DFT results

Within WC, Al2NiRu (space group P4/mmm, No. 123) is found to have a density of states within about 0.2 eV of the Fermi energy of 0.350 states/eV per atom and a mean Fermi velocity ⟨v_F⟩ of 5.335 10⁵ m/s.

CSi4 (110) (space group C2/m, No. 12) (4.8 Å film) was studied in DFT (PBE) (remark: doubtful), where its density of states within about 0.2 eV of the Fermi energy equals 0.185 states/eV per atom.

Within DFT-LDA, AuGa (space group Pnma) is found to have a density of states within about 0.2 eV of the Fermi energy of 0.266 states/eV per atom.

Within DFT (PBE), CuO (space group P42/mmc) is found to have a density of states within about 0.2 eV of the Fermi energy of 0.540 states/eV per atom and a mean Fermi velocity ⟨v_F⟩ of 3.051 10⁵ m/s.

PtNiAl2 (space group P21) was studied in r2SCAN meta-GGA (remark: doubtful), where its density of states within about 0.2 eV of the Fermi energy equals 0.205 states/eV per atom.

Al4TaTi (100) (space group P2/m, No. 10) (6.0 Å film) was studied in DFT (PBE), where its density of states within about 0.2 eV of the Fermi energy equals 0.559 states/eV per atom.

The (11-20) surface of CrMoCN (space group P3m1) (5.6 Å film) was studied in vdW-DF-cx (remark: doubtful), where its density of states within about 0.2 eV of the Fermi energy equals 0.675 states/eV per atom.

Within WC, the (001) surface of rutile VO2 (space group P42/mnm) (7.0 Å film) is found to have a density of states within about 0.2 eV of the Fermi energy of 0.440 states/eV per atom, a degree of spin polarisation around E_F of 91.68 % and a highest spin magnetic moment among all atomic sites of 0.917 Bohr magnetons.

HfN2W (11-20) (space group P-6m2, No. 187) (5.8 Å film) was studied in vdW-DF-cx, where its density of states within about 0.2 eV of the Fermi energy equals 0.667 states/eV per atom.

Within DFT-LDA, NbS4W (space group Cm, No. 8) is found to have a density of states within about 0.2 eV of the Fermi energy of 0.463 states/eV per atom.

The (11-20) surface of Be2YTaSi2 (space group P-3m1) (5.6 Å film) was studied in DFT (PBEsol), where its density of states within about 0.2 eV of the Fermi energy equals 0.594 states/eV per atom.

Within LDA (VWN), L12 MnPt3 (space group Pm-3m) is found to have a density of states within about 0.2 eV of the Fermi energy of 0.871 states/eV per atom, a mean Fermi velocity ⟨v_F⟩ of 3.854 10⁵ m/s, a degree of spin polarisation around E_F of 27.78 % and a highest spin magnetic moment among all atomic sites of 3.714 Bohr magnetons. As measured, it has an ordered moment of 3.64 μB (Cu3Au type, for Mn).

Within rSCAN, Cu (space group Fm-3m, No. 225) is found to have a density of states within about 0.2 eV of the Fermi energy of 0.281 states/eV per atom and a mean Fermi velocity ⟨v_F⟩ of 11.59 10⁵ m/s.

Within WC, Al3NiPt (space group P3m1, No. 156) is found to have a density of states within about 0.2 eV of the Fermi energy of 0.209 states/eV per atom.

Within DFT-LDA, the (010) surface of Ti3CN2 (space group Immm) (8.5 Å film) is found to have a density of states within about 0.2 eV of the Fermi energy of 0.310 states/eV per atom.

C2NbV (110) (space group P4/mmm, No. 123) (6.5 Å film) was studied in DFT (PBEsol), where its density of states within about 0.2 eV of the Fermi energy equals 0.637 states/eV per atom.